Simulation summary

Formula	System	Theory	Remark	Result
TiN(001)/a-HfO2/TiN(001) stack	added O atom (bonded to 6 Ti at 2.17 to 2.21 Å; 4.2 Å into the electrode from the electrode's outer plane) at O on N's site (4.2 Å into the electrode from the electrode's outer plane) in a stack	PBEsol ΔSCF on r2SCAN geometries	atoms' shifts narrowly missed their lab check; one small model of the interface; the stack has a lower, rebuilt form; the shift's zero is unsure by a few tenths of an eV; includes this model's interface dipole	core-level O 1s binding-energy shift (relative to the mean line 3 to 5.5 Å from the metal in the amorphous HfO2 without the defect) 0.10 eV; initial-state part of the O 1s shift (relative to the mean line 3 to 5.5 Å from the metal in the amorphous HfO2 without the defect) 0.84 eV; final-state (screening) part of the O 1s shift (relative to the mean line 3 to 5.5 Å from the metal in the amorphous HfO2 without the defect) -0.74 eV
amorphous In-Zn-O with In:Zn = 1:2	O atom (neighbours Zn at 1.89 Å (which has 3 O), Zn at 2.07 Å (4 O), In at 2.29 Å (6 O), In at 2.32 Å (5 O); 2.3 Å from the defect) at an O vacancy (charge 0; the missing O was bonded to 5 Zn; nearest metals Zn at 1.7 Å, Zn at 1.8 Å, Zn at 2.0 Å, Zn at 2.1 Å and Zn at 2.5 Å)	LAK ΔSCF on r2SCAN geometries	not checked against measurements; a learned potential made the glass; it may ionize in a larger cell	core-level O 1s binding-energy shift (relative to its element's mean in the defect-free film) 0.03 eV
amorphous multicomponent oxide with In, Ga and Zn cations in a mole ratio of 1:4:1	O atom (neighbours Ga at 1.90 Å (which has 4 O), Ga at 1.92 Å (4 O), In at 2.08 Å (4 O); 2.44 Å from the defect) at an O vacancy (charge 0; the missing O was bonded to 3 Ga; nearest metals Ga at 1.4 Å, Ga at 1.7 Å, Ga at 2.0 Å, Ga at 3.3 Å and Ga at 3.7 Å)	r2SCAN ΔSCF	not checked against measurements; a learned potential made the glass; includes a lasting rearrangement of the glass	core-level O 1s binding-energy shift (relative to its element's mean in the defect-free film) 0.58 eV
amorphous HfO2 film on a monolayer of WSe2	O atom (bonded to 3 Hf at 2.09 to 2.19 Å; 3.1 Å from the defect's centre; 4.6 Å into the amorphous HfO2 from the interface) at an O vacancy (charge +2; 6.4 Å into the amorphous HfO2 from the interface) in a stack	HSE06 ΔSCF on HSE06+D3(BJ) geometries	atoms' shifts narrowly missed their lab check; one small model of the interface; includes a wider rearrangement of the stack; an unsure alignment; atoms move off their sites; the defect has rebonded away from its first site	core-level O 1s binding-energy shift (relative to the same atom without the defect) 0.74 eV
amorphous multicomponent oxide with In, Ga and Zn cations in a mole ratio of 1:1:4	O atom (of a hydroxyl; neighbours Zn at 2.05 Å (which has 4 O), Zn at 2.12 Å (5 O), Zn at 2.13 Å (5 O); H at 0.965 Å; 0.97 Å from the defect) at interstitial H (charge -1; as a hydroxyl; nearest metals Zn at 2.5 Å, Zn at 2.5 Å, In at 2.7 Å, Zn at 2.7 Å and Zn at 2.8 Å)	HSE06 ΔSCF on r2SCAN geometries	a learned potential made the glass; metals trap two of the electrons, and in HSE06 such forms are almost never as stable as charge +1; includes a lasting rearrangement of the glass; without the cell's charged background, about 0.2 eV higher per unit of positive charge	core-level O 1s binding-energy shift (relative to its element's mean in the defect-free film) 1.13 eV
amorphous SiO2 with an amorphous HfO2 overlayer	O atom (bonded to 1 Si at 1.62 Å and 1 Hf at 1.98 Å with an angle of 130°; 2.4 Å from the defect's centre; 1.5 Å into the amorphous SiO2 from the interface) at interstitial H (charge -1; 1.5 Å into the amorphous SiO2 from the interface) in a stack	r2SCAN ΔSCF on HSE06 geometries	atoms' shifts narrowly missed their lab check; one small model of the interface	core-level O 1s binding-energy shift (relative to the same atom without the defect) -2.49 eV
amorphous Ga-Zn-O with Ga:Zn = 1:1	O atom (neighbours Ga at 1.79 Å (which has 4 O), Ga at 1.84 Å (4 O), Zn at 2.00 Å (5 O); 3.18 Å from the defect) at an O vacancy holding one H (charge +1; as H on metal; the missing O was bonded to 2 Ga and 1 Zn; nearest metals Ga at 1.8 Å, Zn at 2.1 Å, Ga at 2.8 Å, Zn at 2.9 Å and Ga at 3.2 Å)	LAK ΔSCF on r2SCAN geometries	not checked against measurements; a learned potential made the glass; without the cell's charged background, about 0.2 eV higher per unit of positive charge	core-level O 1s binding-energy shift (relative to its element's mean in the defect-free film) 0.56 eV
α-cristobalite SiO2(101) with 4.9 single silanols per nm²	O atom (in C12H29O4Zr; bonded to C and Zr; one of 3 alike) of reacted Zr(OiPr)4 (turned into C12H29O4Zr (with H from the slab, on O)), coverage 0.61 per nm²	r2SCAN ΔSCF on r2SCAN+rVV10 geometries	not checked against measurements; other products may be lower	core-level O 1s binding-energy shift (relative to O bonded to C and Zr in gaseous Zr(OiPr)4) -0.49 eV; initial-state part of the O 1s shift (relative to O bonded to C and Zr in gaseous Zr(OiPr)4) 0.14 eV; final-state (screening) part of the O 1s shift (relative to O bonded to C and Zr in gaseous Zr(OiPr)4) -0.63 eV